Relaxed structures from a DFT study of these cases:
- a Ga vacancy with added 3 H near the interface of amorphous Al2O3 on β-Ga2O3(-201)
- a Ga vacancy near the interface of amorphous Al2O3 on β-Ga2O3(-201)

They can include metastable forms and reference structures, such as a clean host or a free molecule. Learned potentials proposed many of the starting structures, and made any amorphous part.

A periodic cell (Al48Ga59O162, net moment 3 μB), relaxed in HSE06:
269
Lattice="10.5862 0 0 0.3246 10.5813 0 0 0 25.3893" pbc="T T T"
Al 0.461 9.938 0.027
Ga 5.968 8.687 0.114
Ga 3.671 6.662 0.217
Ga 9.876 2.253 0.349
Ga 7.834 0.145 0.421
Ga 1.683 4.24 0.436
O 3.371 4.857 0.815
O 5.444 6.945 0.77
O 7.604 9.078 1.025
O 0.986 2.672 1.076
O 0.391 5.515 1.069
O 4.763 9.956 1.105
O 9.594 0.467 1.174
O 3.885 1.911 1.241
O 6.208 4.014 1.161
O 8.386 6.13 1.167
O 6.654 1.431 1.264
O 2.61 7.693 1.293
O 10.486 8.493 1.317
O 1.846 10.428 1.32
O 8.817 3.381 1.416
Ga 6.452 5.889 2.007
Ga 4.339 3.763 2.078
Ga 2.074 1.606 2.23
Ga 8.687 8.03 2.184
Ga 3.214 9.281 2.162
Ga 1.035 7.195 2.252
Ga 5.071 0.793 2.415
Ga 7.274 2.896 2.48
Ga 9.38 4.944 2.476
Ga 10.842 10.112 2.629
O 4.934 5.316 3.105
O 7.112 7.366 3.141
O 2.759 3.218 3.152
O 3.317 0.392 3.298
O 5.51 2.52 3.337
O 9.889 6.715 3.261
O 7.673 4.629 3.364
O 2.07 6.03 3.423
O 4.289 8.191 3.411
O 1.481 8.836 3.416
O 9.251 9.455 3.445
O 0.621 1.083 3.478
O 6.457 10.258 3.515
O 8.326 1.766 3.612
O 10.52 3.927 3.575
Ga 3.781 6.5 3.938
Ga 5.986 8.539 4.011
Ga 1.657 4.36 4.067
Ga 7.795 0.101 4.168
Ga 10.01 2.264 4.161
Ga 9.758 6.88 5.133
Ga 3.197 0.522 5.154
Ga 5.397 2.627 5.196
Ga 7.585 4.75 5.211
Ga 1.379 8.96 5.259
O 4.899 0.945 5.728
O 9.282 5.205 5.738
O 0.855 7.275 5.728
O 3.074 9.431 5.737
O 7.082 3.076 5.769
O 3.678 6.6 5.844
O 4.241 3.825 5.929
O 1.504 4.487 5.934
O 6.433 5.948 5.937
O 5.867 8.703 5.897
O 7.693 0.251 6.009
O 2.065 1.712 5.967
O 9.881 2.387 6.01
O 8.617 8.056 5.95
O 10.793 10.17 5.987
Ga 4.868 5.372 6.897
Ga 1.902 6.244 6.947
Ga 7.067 7.487 6.944
Ga 4.092 8.351 6.929
Ga 0.51 1.127 7.006
Ga 8.12 2.017 7.031
Ga 2.686 3.245 6.958
Ga 10.302 4.136 7.002
Ga 9.245 9.585 7.008
Ga 6.268 10.473 6.988
O 3.131 5.022 7.948
O 5.285 7.105 7.936
O 2.525 7.787 7.933
O 9.323 0.776 8.021
O 6.546 1.449 8.006
O 0.925 2.91 8.011
O 8.73 3.578 8.014
O 0.365 5.663 8.022
O 7.456 9.228 8.007
O 4.717 9.878 7.998
O 1.562 0.05 8.199
O 3.739 2.198 8.191
O 8.086 6.417 8.206
O 10.288 8.506 8.203
O 5.869 4.351 8.251
Ga 3.237 0.522 8.759
Ga 5.411 2.65 8.792
Ga 7.579 4.76 8.806
Ga 9.773 6.855 8.8
Ga 1.393 8.954 8.831
Ga 3.013 5.104 9.786
Ga 5.233 7.23 9.772
Ga 9.224 0.892 9.892
Ga 0.778 3.05 9.885
Ga 7.353 9.384 9.884
O 4.128 8.662 10.3
O 0.314 1.373 10.437
O 2.501 3.476 10.389
O 1.628 6.244 10.375
O 6.867 7.684 10.406
O 9.03 9.814 10.445
O 4.567 5.71 10.537
O 3.158 0.697 10.602
O 8.049 2.115 10.641
O 1.163 9.188 10.61
O 5.865 0.006 10.65
O 5.304 2.809 10.653
O 10.217 4.253 10.672
O 7.444 4.893 10.671
O 9.629 6.965 10.654
Ga 1.378 0.185 11.622
Ga 6.5 1.542 11.657
Ga 3.517 2.405 11.652
Ga 8.667 3.653 11.67
Ga 5.718 4.515 11.714
Ga 7.9 6.652 11.704
Ga 10.18 8.714 11.672
Ga 4.617 10.073 11.71
Ga 0.19 5.814 11.795
O 1.976 1.829 12.609
O 4.13 3.97 12.647
O 8.5 8.197 12.628
O 4.761 1.224 12.734
O 6.311 6.072 12.684
O 2.995 9.764 12.669
O 10.73 10.265 12.693
O 6.926 3.306 12.753
O 1.305 4.674 12.835
O 9.064 5.385 12.799
O 3.52 6.78 12.831
O 0.494 7.42 12.834
O 5.683 8.907 12.808
O 7.521 0.472 12.867
O 9.694 2.58 12.861
Ga 9.235 0.886 13.359
Ga 0.811 2.984 13.379
Ga 7.374 9.368 13.402
Ga 2.952 5.081 13.483
Ga 5.223 7.288 13.487
Al 2.808 9.745 14.393
Al 4.678 1.217 14.537
Al 6.892 3.381 14.553
Al 9.135 5.483 14.622
Al 0.536 7.62 14.589
O 6.301 1.767 15.029
O 4.47 10.156 14.954
O 8.543 3.865 15.107
O 0.187 5.947 15.148
O 2.181 8.214 15.092
O 1.314 0.224 15.164
O 9.093 0.975 15.201
O 0.746 2.899 15.214
O 5.672 4.539 15.225
O 2.894 5.065 15.275
O 8.012 6.674 15.325
O 5.33 7.372 15.315
O 7.263 9.489 15.25
O 3.532 2.319 15.367
O 9.995 8.744 15.42
Al 1.861 1.702 16.009
Al 6.443 6.08 15.951
Al 7.324 0.666 16.117
Al 4.074 3.899 16.123
Al 9.653 2.714 16.221
Al 5.57 9.068 16.165
Al 10.518 10.346 16.168
Al 8.469 8.299 16.44
Al 1.357 5.159 16.463
Al 2.345 8.313 16.912
O 5.653 0.116 17.078
O 0.121 1.361 17.125
O 7.987 2.236 17.094
O 10.501 4.152 17.198
O 3.949 9.04 17.245
O 8.72 10.187 17.239
O 1.517 6.795 17.336
O 6.745 8.062 17.332
O 2.672 4.196 17.434
O 6.936 5.243 17.41
O 1.054 9.445 17.447
O 2.613 1.028 17.548
O 5.101 3.52 17.68
O 9.314 7.189 17.713
Al 4.095 0.127 17.919
Al 6.983 3.397 18.099
Al 1.09 0.412 18.282
Al 8.216 5.943 18.373
Al 3.819 4.119 18.739
Al 0.344 7.427 18.691
Al 7.788 0.539 18.813
Al 10.219 4.1 18.924
O 8.47 4.254 18.986
Al 6.625 8.268 19.109
O 6.62 1.914 19.177
O 10.705 5.744 19.555
O 2.096 7.893 19.643
O 4.36 0.439 19.668
O 4.174 5.563 19.675
O 7.477 6.804 19.725
O 4.919 8.341 19.709
O 7.542 9.629 19.7
O 9.13 0.682 19.896
O 0.456 2.87 19.87
O 10.302 8.584 19.922
O 1.157 0.169 19.953
O 3.478 2.939 20.006
Al 3.606 7.176 20.122
Al 5.209 2.062 20.284
Al 1.931 3.064 20.826
Al 1.226 9.101 20.849
Al 4.408 9.709 20.796
Al 10.518 1.269 20.902
Al 9.054 9.604 20.86
O 5.801 3.715 20.979
Al 5.025 5.297 21.35
Al 0.32 5.818 21.304
Al 7.983 6.493 21.397
O 1.659 4.656 21.671
O 9.235 5.233 21.837
O 4.092 6.863 21.805
O 2.91 9.424 21.768
O 8.644 8.028 21.92
O 10.595 10.237 21.919
O 5.398 1.47 21.979
O 1.564 1.82 21.958
O 0.895 7.315 22.009
O 6.405 6.238 22.08
O 5.537 9.318 22.084
O 9.488 2.204 22.243
O 8.14 10.533 22.33
Al 6.155 0.064 22.75
Al 5.601 3.131 22.766
O 4.283 4.408 22.774
Al 5.481 7.645 22.824
Al 8.884 3.731 22.902
Al 9.26 0.64 23.214
Al 2.641 4.758 23.17
O 7.187 3.69 23.495
Al 3.1 9.408 23.556
Al 1.73 1.718 23.68
Al 0.97 7.368 23.738
Al 8.622 8.3 23.664
O 6.915 7.971 23.984
O 3.047 0.529 24.105
O 2.049 3.407 24.148
O 2.188 6.131 24.217
O 9.856 7.043 24.244
O 4.264 8.159 24.186
O 1.525 8.947 24.266
O 0.234 1.024 24.362
O 5.268 2.412 24.411
O 9.738 4.15 24.412
O 9.415 9.726 24.405
O 6.187 10.495 24.502
O 8.258 1.667 24.684
Al 4.484 0.968 25.146
Al 6.817 2.87 25.148
Al 9.576 5.659 25.298

A periodic cell (Al48Ga59H3O162), relaxed in r2SCAN:
272
Lattice="10.5862 0 0 0.3246 10.5813 0 0 0 25.3893" pbc="T T T"
Al 0.46 9.935 0.025
Ga 5.968 8.679 0.124
Ga 3.676 6.657 0.214
Ga 9.877 2.253 0.344
Ga 7.825 0.142 0.414
Ga 1.687 4.235 0.442
O 3.376 4.856 0.823
O 5.446 6.939 0.784
O 7.602 9.075 1.037
O 0.981 2.671 1.086
O 0.396 5.516 1.072
O 4.763 9.949 1.102
O 9.589 0.467 1.176
O 3.879 1.909 1.237
O 6.202 4.018 1.162
O 8.386 6.132 1.16
O 6.651 1.43 1.265
O 2.608 7.69 1.282
O 10.486 8.489 1.307
O 1.847 10.428 1.31
O 8.807 3.383 1.404
Ga 6.453 5.88 2.02
Ga 4.338 3.759 2.085
Ga 2.076 1.598 2.227
Ga 1.037 7.183 2.242
Ga 8.689 8.02 2.182
Ga 3.212 9.273 2.162
Ga 5.069 0.786 2.415
Ga 7.269 2.892 2.481
Ga 9.38 4.942 2.473
Ga 10.84 10.108 2.625
O 4.936 5.306 3.13
O 2.762 3.207 3.16
O 7.119 7.355 3.154
O 3.316 0.38 3.294
O 5.504 2.518 3.333
O 9.892 6.712 3.256
O 7.666 4.631 3.356
O 2.071 6.027 3.424
O 4.286 8.185 3.414
O 1.488 8.83 3.403
O 0.628 1.072 3.484
O 9.258 9.441 3.453
O 6.454 10.25 3.509
O 8.326 1.76 3.598
O 10.521 3.925 3.564
Ga 3.78 6.495 3.954
Ga 5.985 8.529 4.014
Ga 10.011 2.26 4.146
Ga 1.659 4.354 4.067
Ga 7.794 0.095 4.153
Ga 9.75 6.88 5.128
Ga 3.189 0.517 5.15
Ga 5.379 2.636 5.19
Ga 7.562 4.76 5.204
Ga 1.374 8.957 5.243
O 4.889 0.951 5.719
O 9.264 5.203 5.723
O 0.848 7.278 5.731
O 3.062 9.429 5.748
O 7.073 3.075 5.751
O 2.057 1.72 5.944
O 4.223 3.838 5.92
O 1.494 4.487 5.931
O 6.409 5.958 5.931
O 3.663 6.608 5.864
O 8.599 8.055 5.934
O 5.855 8.704 5.896
O 7.681 0.255 5.993
O 9.87 2.392 5.993
O 10.785 10.17 5.97
Ga 4.858 5.371 6.917
Ga 7.054 7.486 6.946
Ga 4.084 8.349 6.945
Ga 0.501 1.139 6.975
Ga 8.103 2.02 7.014
Ga 2.68 3.246 6.957
Ga 10.289 4.139 6.985
Ga 1.891 6.24 6.952
Ga 9.224 9.589 6.979
Ga 6.248 10.472 6.972
O 9.318 0.776 7.997
O 6.544 1.433 8.006
O 0.922 2.899 7.991
O 8.73 3.565 8.011
O 3.118 5.021 7.958
O 0.34 5.661 7.988
O 5.283 7.115 7.959
O 2.51 7.783 7.972
O 7.446 9.224 7.987
O 4.713 9.876 7.989
O 1.554 0.076 8.186
O 3.73 2.196 8.193
O 5.892 4.318 8.207
O 8.079 6.415 8.21
O 10.254 8.516 8.192
Ga 3.246 0.512 8.76
Ga 5.411 2.639 8.796
Ga 7.58 4.749 8.809
Ga 9.771 6.847 8.786
Ga 1.354 8.998 8.771
Ga 3.041 5.099 9.81
Ga 5.263 7.2 9.809
Ga 9.207 0.908 9.857
Ga 0.796 3.002 9.858
Ga 7.326 9.384 9.852
O 0.319 1.322 10.41
O 2.492 3.469 10.395
O 4.687 5.58 10.428
O 6.915 7.677 10.411
O 9.017 9.816 10.396
O 1.742 6.226 10.542
H 1.865 7.194 10.525
O 3.138 0.636 10.606
O 8.026 2.098 10.62
O 10.197 4.194 10.616
O 4.087 8.399 10.613
O 1.202 9.062 10.601
O 6.159 10.562 10.628
O 5.297 2.773 10.655
O 7.477 4.891 10.677
O 9.704 6.973 10.668
H 3.643 7.878 11.324
Ga 1.394 0.184 11.627
Ga 10.118 8.764 11.593
Ga 6.477 1.51 11.65
Ga 3.526 2.409 11.671
Ga 8.647 3.62 11.652
Ga 5.703 4.527 11.735
Ga 0.203 5.688 11.676
Ga 7.895 6.638 11.737
Ga 4.615 10.013 11.712
O 1.969 1.829 12.599
O 10.718 10.259 12.639
O 4.754 1.197 12.727
O 6.936 3.296 12.739
O 4.12 3.966 12.657
O 6.322 6.081 12.708
H 1.647 7.632 12.715
O 8.585 8.177 12.656
O 2.959 9.754 12.702
O 7.534 0.44 12.839
O 9.711 2.581 12.84
O 1.299 4.698 12.833
O 9.124 5.417 12.779
O 5.711 8.899 12.838
O 3.449 6.88 12.885
O 0.687 7.51 12.903
Ga 9.24 0.888 13.35
Ga 0.832 3.008 13.383
Ga 2.979 5.212 13.427
Ga 7.396 9.334 13.418
Ga 5.111 7.274 13.474
Al 2.809 9.749 14.435
Al 4.678 1.21 14.53
Al 6.891 3.377 14.538
Al 9.131 5.492 14.607
Al 0.56 7.635 14.748
O 6.306 1.76 15.004
O 4.472 10.154 14.971
O 8.544 3.873 15.078
O 10.761 5.955 15.146
O 1.299 0.251 15.161
O 9.095 0.984 15.191
O 0.744 2.927 15.217
O 5.668 4.53 15.199
O 2.869 5.046 15.244
O 2.179 8.252 15.185
O 8.012 6.683 15.312
O 5.333 7.379 15.325
O 7.28 9.491 15.262
O 3.531 2.311 15.354
O 9.981 8.765 15.444
Al 6.431 6.072 15.909
Al 1.863 1.725 16.008
Al 7.316 0.679 16.119
Al 4.061 3.908 16.081
Al 9.647 2.735 16.214
Al 5.568 9.062 16.17
Al 10.511 10.373 16.189
Al 1.363 5.142 16.445
Al 8.447 8.316 16.451
Al 2.36 8.327 16.996
O 5.662 0.14 17.073
O 0.114 1.388 17.134
O 7.978 2.262 17.069
O 10.482 4.17 17.192
O 8.725 10.213 17.25
O 1.494 6.796 17.327
O 6.752 8.094 17.35
O 3.965 9.061 17.283
O 2.655 4.182 17.424
O 6.926 5.253 17.387
O 1.05 9.472 17.467
O 2.616 1.053 17.552
O 5.095 3.516 17.656
O 9.305 7.194 17.709
Al 4.106 0.158 17.92
Al 6.972 3.406 18.086
Al 1.09 0.445 18.293
Al 8.2 5.946 18.362
Al 3.815 4.114 18.718
Al 0.323 7.42 18.689
Al 7.789 0.542 18.823
Al 10.212 4.103 18.921
O 8.459 4.259 18.986
Al 6.623 8.275 19.121
O 6.622 1.92 19.172
O 10.708 5.745 19.555
O 2.106 7.905 19.614
O 4.37 0.445 19.674
O 4.175 5.56 19.661
O 7.475 6.806 19.724
O 4.923 8.337 19.725
O 7.541 9.636 19.715
O 9.139 0.69 19.896
O 0.462 2.872 19.863
O 10.299 8.584 19.924
O 1.168 0.176 19.962
O 3.488 2.94 20
Al 3.607 7.173 20.118
Al 5.215 2.066 20.285
Al 1.94 3.066 20.821
Al 1.229 9.104 20.848
Al 4.41 9.713 20.799
Al 10.525 1.276 20.905
Al 9.054 9.606 20.867
O 5.814 3.718 20.977
Al 5.028 5.295 21.342
Al 0.327 5.818 21.304
Al 7.985 6.493 21.395
O 1.665 4.656 21.673
O 9.241 5.236 21.838
O 4.083 6.856 21.805
O 2.91 9.422 21.77
O 8.642 8.03 21.926
O 10.599 10.238 21.923
O 5.395 1.473 21.983
O 1.574 1.823 21.959
O 0.906 7.322 21.999
O 6.406 6.237 22.079
O 5.537 9.316 22.093
O 9.495 2.209 22.24
O 8.141 10.547 22.323
Al 6.158 0.067 22.75
Al 5.608 3.134 22.769
O 4.29 4.406 22.773
Al 5.48 7.638 22.829
Al 8.891 3.735 22.898
Al 9.259 0.644 23.215
Al 2.647 4.755 23.174
O 7.194 3.704 23.497
Al 3.102 9.406 23.559
Al 1.738 1.715 23.681
Al 0.977 7.367 23.732
Al 8.623 8.287 23.675
O 6.915 7.958 23.995
O 3.055 0.526 24.104
O 2.061 3.402 24.156
O 2.189 6.128 24.218
O 9.864 7.037 24.239
O 4.264 8.152 24.192
O 1.524 8.948 24.262
O 0.237 1.023 24.36
O 5.274 2.417 24.414
O 9.756 4.142 24.41
O 9.41 9.723 24.405
O 6.202 10.495 24.507
O 8.258 1.668 24.678
Al 4.49 0.969 25.146
Al 6.823 2.88 25.151
Al 9.581 5.654 25.296

A periodic cell (Al48Ga59H3O162), relaxed in r2SCAN:
272
Lattice="10.5862 0 0 0.3246 10.5813 0 0 0 25.3893" pbc="T T T"
Al 0.46 9.936 0.026
Ga 5.971 8.682 0.122
Ga 3.68 6.66 0.214
Ga 9.88 2.257 0.342
Ga 7.83 0.144 0.417
Ga 1.692 4.237 0.443
O 3.38 4.859 0.822
O 5.449 6.943 0.785
O 7.605 9.078 1.036
O 0.985 2.674 1.087
O 0.398 5.517 1.071
O 4.765 9.954 1.103
O 9.592 0.47 1.177
O 3.883 1.913 1.239
O 6.209 4.021 1.16
O 8.39 6.136 1.162
O 6.654 1.434 1.264
O 2.613 7.694 1.283
O 10.49 8.493 1.307
O 1.851 10.431 1.312
O 8.818 3.387 1.409
Ga 6.461 5.886 2.019
Ga 4.345 3.765 2.086
Ga 2.082 1.604 2.228
Ga 1.043 7.189 2.242
Ga 8.695 8.025 2.181
Ga 3.217 9.278 2.164
Ga 5.074 0.793 2.416
Ga 7.277 2.899 2.479
Ga 9.39 4.947 2.474
Ga 10.847 10.115 2.625
O 4.944 5.312 3.129
O 2.769 3.213 3.162
O 7.127 7.361 3.153
O 3.323 0.388 3.296
O 5.512 2.528 3.332
O 9.902 6.718 3.257
O 7.676 4.638 3.357
O 2.078 6.034 3.425
O 4.294 8.191 3.414
O 1.494 8.835 3.404
O 0.635 1.078 3.486
O 9.265 9.447 3.452
O 6.462 10.256 3.506
O 8.333 1.766 3.598
O 10.529 3.932 3.57
Ga 3.788 6.5 3.954
Ga 5.994 8.536 4.013
Ga 10.017 2.266 4.147
Ga 1.668 4.361 4.071
Ga 7.801 0.101 4.152
Ga 9.768 6.893 5.128
Ga 3.205 0.532 5.153
Ga 5.395 2.652 5.189
Ga 7.58 4.773 5.204
Ga 1.387 8.969 5.244
O 4.907 0.966 5.712
O 9.282 5.219 5.73
O 0.862 7.291 5.74
O 3.075 9.441 5.741
O 7.089 3.089 5.752
O 4.237 3.849 5.927
O 1.507 4.503 5.934
O 6.424 5.969 5.926
O 3.672 6.616 5.865
O 8.613 8.067 5.93
O 5.872 8.714 5.894
O 7.694 0.266 5.992
O 2.072 1.733 5.951
O 9.883 2.402 5.994
O 10.799 10.181 5.973
Ga 4.874 5.384 6.918
Ga 7.071 7.496 6.943
Ga 4.103 8.368 6.937
Ga 0.513 1.152 6.979
Ga 8.123 2.037 7.014
Ga 2.693 3.259 6.963
Ga 10.31 4.158 6.986
Ga 1.913 6.257 6.962
Ga 9.238 9.599 6.978
Ga 6.269 10.491 6.972
O 5.292 7.12 7.947
O 9.328 0.785 7.998
O 6.563 1.453 8.003
O 0.935 2.923 7.991
O 8.754 3.581 8.015
O 3.128 5.027 7.971
O 0.376 5.671 8.017
O 2.535 7.807 7.976
O 7.469 9.234 7.989
O 4.724 9.91 7.959
O 1.56 0.09 8.191
O 3.743 2.204 8.204
O 5.906 4.329 8.209
O 8.093 6.425 8.207
O 10.266 8.519 8.191
Ga 3.253 0.521 8.755
Ga 5.426 2.65 8.796
Ga 7.595 4.761 8.811
Ga 9.785 6.85 8.798
Ga 1.352 9.001 8.771
Ga 3.042 5.078 9.823
Ga 5.252 7.196 9.796
Ga 9.209 0.916 9.858
Ga 0.781 3.081 9.853
Ga 7.4 9.371 9.861
O 0.31 1.394 10.39
O 2.509 3.432 10.391
O 4.694 5.583 10.429
O 6.885 7.694 10.415
O 9.084 9.812 10.419
H 3.192 8.423 10.462
O 4.157 8.539 10.486
O 5.917 0.02 10.601
O 3.147 0.611 10.63
O 8.064 2.14 10.62
O 1.292 9.16 10.6
O 5.305 2.776 10.66
O 10.242 4.283 10.651
O 7.482 4.902 10.674
O 1.894 6.284 10.668
O 9.697 6.987 10.653
H 2.456 6.692 11.371
Ga 1.335 0.255 11.552
Ga 6.53 1.558 11.644
Ga 4.724 10.053 11.634
Ga 3.535 2.416 11.683
Ga 8.699 3.677 11.666
Ga 5.713 4.534 11.735
Ga 7.905 6.646 11.724
Ga 10.19 8.705 11.671
Ga 0.256 5.815 11.78
O 1.995 1.76 12.629
O 8.516 8.204 12.621
H 2.747 8.63 12.56
O 10.748 10.282 12.644
O 4.739 1.169 12.719
O 6.938 3.295 12.739
O 4.126 3.966 12.668
O 6.326 6.083 12.699
O 2.918 9.585 12.74
O 7.533 0.463 12.844
O 9.733 2.577 12.836
O 9.095 5.394 12.788
O 0.526 7.459 12.848
O 5.678 8.922 12.813
O 1.326 4.664 12.858
O 3.441 6.866 12.875
Ga 9.244 0.89 13.351
Ga 0.851 2.982 13.391
Ga 5.111 7.273 13.43
Ga 7.372 9.355 13.405
Ga 2.981 5.208 13.47
Al 4.672 1.219 14.529
Al 6.891 3.378 14.539
Al 2.794 9.743 14.536
Al 9.14 5.486 14.611
Al 0.539 7.624 14.613
O 6.298 1.761 15.004
O 4.461 10.164 14.955
O 8.543 3.865 15.085
O 0.184 5.95 15.15
O 1.296 0.267 15.175
O 9.091 0.983 15.192
O 0.744 2.927 15.226
O 5.667 4.529 15.198
O 2.149 8.232 15.181
O 7.264 9.497 15.249
O 2.887 5.063 15.281
O 8.016 6.679 15.314
O 5.337 7.385 15.287
O 3.525 2.314 15.356
O 9.983 8.755 15.419
Al 6.427 6.076 15.901
Al 1.856 1.741 16.037
Al 7.309 0.67 16.113
Al 4.063 3.903 16.093
Al 9.639 2.728 16.219
Al 5.569 9.05 16.16
Al 10.489 10.354 16.194
Al 1.349 5.141 16.45
Al 8.458 8.29 16.425
Al 2.331 8.293 16.993
O 5.647 0.124 17.068
O 0.107 1.38 17.141
O 7.968 2.248 17.076
O 10.465 4.163 17.198
O 8.721 10.201 17.239
O 6.745 8.078 17.333
O 3.942 9.046 17.253
O 2.63 4.141 17.428
O 6.92 5.248 17.38
O 1.498 6.766 17.363
O 1.037 9.456 17.465
O 2.61 1.037 17.559
O 5.085 3.517 17.661
O 9.301 7.185 17.708
Al 4.095 0.135 17.921
Al 6.963 3.401 18.088
Al 1.08 0.426 18.294
Al 8.193 5.938 18.358
Al 3.796 4.103 18.721
Al 0.312 7.409 18.695
Al 7.784 0.541 18.815
Al 10.199 4.096 18.927
O 8.445 4.252 18.989
Al 6.62 8.269 19.108
O 6.61 1.912 19.17
O 10.692 5.738 19.564
O 2.1 7.906 19.622
O 4.362 0.434 19.672
O 4.16 5.551 19.659
O 7.468 6.801 19.72
O 4.916 8.334 19.709
O 7.536 9.631 19.704
O 9.133 0.685 19.892
O 0.452 2.869 19.869
O 10.292 8.579 19.925
O 1.161 0.169 19.963
O 3.479 2.93 20.005
Al 3.601 7.167 20.112
Al 5.205 2.058 20.284
Al 1.931 3.061 20.825
Al 4.404 9.703 20.798
Al 10.518 1.271 20.904
Al 1.223 9.099 20.851
Al 9.046 9.602 20.863
O 5.806 3.712 20.975
Al 5.022 5.291 21.339
Al 0.32 5.814 21.31
Al 7.979 6.49 21.392
O 1.659 4.653 21.676
O 9.233 5.233 21.841
O 4.082 6.855 21.798
O 2.907 9.42 21.772
O 8.636 8.027 21.923
O 10.592 10.235 21.923
O 5.388 1.469 21.982
O 1.567 1.817 21.961
O 0.9 7.319 22.002
O 6.402 6.231 22.077
O 5.537 9.309 22.087
O 9.488 2.205 22.24
O 8.136 10.544 22.321
Al 6.152 0.062 22.748
Al 5.602 3.131 22.766
O 4.286 4.406 22.772
Al 5.479 7.634 22.827
Al 8.886 3.732 22.899
Al 9.255 0.641 23.215
Al 2.644 4.754 23.174
O 7.189 3.7 23.495
Al 3.099 9.404 23.56
Al 1.736 1.713 23.683
Al 0.975 7.366 23.735
Al 8.621 8.287 23.672
O 6.913 7.957 23.994
O 3.052 0.524 24.106
O 2.06 3.4 24.157
O 2.187 6.126 24.219
O 9.861 7.036 24.24
O 4.262 8.149 24.19
O 1.522 8.947 24.264
O 0.234 1.023 24.361
O 5.268 2.414 24.413
O 9.753 4.14 24.41
O 9.409 9.723 24.404
O 6.197 10.493 24.504
O 8.257 1.669 24.679
Al 4.487 0.967 25.147
Al 6.818 2.878 25.149
Al 9.581 5.653 25.296
